{"compound": "CsLiBeCl₄", "space_group": "P2₁/m", "method": "r²SCAN+rVV10", "ΔEf [eV per atom]": -2.05}
{"compound": "Sr₃CuIn₃", "space_group": "C2/m", "method": "r2SCAN", "Sr 4d projected DOS at the Fermi level (states/eV per Sr atom)": 0.49, "Cu 3d projected DOS at the Fermi level (states/eV per Cu atom)": 0.12, "In 5s projected DOS at the Fermi level (states/eV per In atom)": 0.032, "In 5p projected DOS at the Fermi level (states/eV per In atom)": 0.80}
{"compound": "LaGaGe", "space_group": "P3m1", "method": "r2SCAN", "shortest Ga–Ge bond length [Å]": 2.53, "shortest La–Ga bond length [Å]": 3.10}
{"compound": "La₈PdAs₃Te₄", "space_group": "R-3m", "method": "r²SCAN+rVV10", "volume per atom [Å3/atom]": 31.5}
{"compound": "Tl₂ZnBr₃Cl", "space_group": "P2₁/m", "method": "r²SCAN+rVV10", "conduction-band effective mass at 11° from the c axis [m_0]": 0.49, "electron effective mass along b [m_0]": 0.54, "CB effective mass me* at 11° from the a* direction [m_0]": 0.90}
{"compound": "CaMg₃Ag₂", "space_group": "P6₃/mmc", "method": "r2SCAN", "reflection dip wavelength λ_dip [nm]": 520, "reflectance at the dip [%]": 72}
{"compound": "ZnAu₂O₄", "space_group": "I4₁/amd", "method": "r2SCAN", "volume per atom [Å3/atom]": 14.2}
{"compound": "PdSe₂S₄Cl₂", "space_group": "P-1", "method": "HSE06", "computed Eg (direct) [eV]": 2.30, "computed SOC-corrected band gap [eV]": 2.30}
{"compound": "Y8Sb3AsTe4", "space_group": "R-3m", "method": "r²SCAN+rVV10", "shortest Y–As bond length [Å]": 2.91, "shortest Y–Sb bond length [Å]": 3.01, "shortest Y–Te bond length [Å]": 3.11}
{"compound": "Sr₂BiAlO₆", "space_group": "P2₁/c", "method": "r2SCAN", "absolute value of the nuclear quadrupole coupling constant of bismuth [MHz]": 15.5, "highest Bi NQR frequency [MHz]": 2.57, "electric field gradient Vzz at Al [×10²¹ V/m²]": 0.096, "asymmetry parameter of the electric field gradient at Al": 0.27, "absolute value of the nuclear quadrupole coupling constant of aluminum [MHz]": 0.341, "highest Al NQR frequency [MHz]": 0.101}
{"compound": "Ta₃Nb₂W₄", "space_group": "C2/m", "method": "r2SCAN", "5d-projected electron count per Ta site in the occupied bands": 4.0, "centre of gravity of the occupied Ta 5d states with respect to the Fermi energy [eV]": -2.03, "4d-projected electron count per Nb site in the occupied bands": 4.3, "centre of gravity of the occupied Nb 4d states with respect to the Fermi energy [eV]": -1.81, "5d-projected electron count per W site in the occupied bands": 5.0, "centre of gravity of the occupied W 5d states with respect to the Fermi energy [eV]": -2.23}
{"compound": "BaCu₈Mg₂V₆O₂₆", "space_group": "Pm", "method": "r²SCAN+U", "average Bader charge of Ba [e]": 1.68, "average Bader charge of Cu [e]": 1.27, "average Bader charge of Mg [e]": 1.77, "average Bader charge of V [e]": 2.28, "average Bader charge of O [e]": -1.12}
{"compound": "Sc₅SnGe₂", "space_group": "I4/mcm", "method": "r2SCAN", "electric field gradient Vzz at Sn [×10²¹ V/m²]": 0.21, "asymmetry parameter of the electric field gradient at Sn": 0.00, "electric field gradient Vzz at Ge [×10²¹ V/m²]": 4.83, "asymmetry parameter of the electric field gradient at Ge": 0.53, "absolute value of the nuclear quadrupole coupling constant of germanium [MHz]": 22.9, "highest Ge NQR frequency [MHz]": 3.73}
{"compound": "BaCoPuO₆", "space_group": "P-31c", "method": "r²SCAN+U", "electron effective mass m* [m_0]": 9.90}
{"compound": "Sr₂LaMg₂In₂", "space_group": "R-3m", "method": "r2SCAN", "net spin moment [μB per atom]": 0.07}
{"compound": "BaPdIn6", "space_group": "P4/mmm", "method": "r2SCAN", "C11 [GPa]": 85.7, "C12 [GPa]": 27.6, "C13 [GPa]": 39.2, "C33 [GPa]": 93.5, "C44 [GPa]": 22.8, "C66 [GPa]": 24.1}
{"compound": "ZnGeF₆", "space_group": "R-3", "method": "r2SCAN", "absolute value of the nuclear quadrupole coupling constant of germanium [MHz]": 1.71, "highest Ge NQR frequency [MHz]": 0.284, "electric field gradient Vzz at F [×10²¹ V/m²]": 16.1, "asymmetry parameter of the electric field gradient at F": 0.20}
{"compound": "Ta2VB6", "space_group": "P6/mmm", "method": "r2SCAN", "Ta 5d projected DOS at the Fermi level (states/eV per Ta atom)": 0.44, "V 3d projected DOS at the Fermi level (states/eV per V atom)": 1.19, "B 2p projected DOS at the Fermi level (states/eV per B atom)": 0.078}
{"compound": "Zn₃Ga₃Sn", "space_group": "P6₃/mmc", "method": "r2SCAN", "perceptual lightness L*": 94, "CIELAB a* (+ red, − green)": 1, "yellowness (b*)": 0.00, "CIELAB chroma C*": 1}
{"compound": "Ag₆ClF₅", "space_group": "C2/m", "method": "r2SCAN", "me* at 8° from the ab-plane normal [m_0]": 0.36, "electron effective mass along b [m_0]": 0.39, "electron effective mass at 8° from the a axis [m_0]": 0.41}
{"compound": "Sr3Mg3Al8", "space_group": "Immm", "method": "r2SCAN", "average Bader charge of Sr [e]": 1.27, "average Bader charge of Mg [e]": 0.97, "average Bader charge of Al [e]": -0.84}
{"compound": "BaY₄Si₅O₁₇", "space_group": "P2₁/m", "method": "r²SCAN shifted to the HSE06 gap", "long-wavelength refractive index": 1.71, "high-frequency relative permittivity": 2.92, "index of refraction n for 589 nm light": 1.73, "long-wavelength refractive-index anisotropy": 0.027, "birefringence (λ = 589 nm)": 0.028, "Abbe number Vd": 64}
{"compound": "YRhGe", "space_group": "Pnma", "method": "r2SCAN", "computed electronic band gap [eV]": 0.00}
{"compound": "(NH₄)₂C₂O₄·H₂O", "space_group": "P2₁2₁2", "method": "r²SCAN+rVV10", "computed electronic band gap [eV]": 3.76}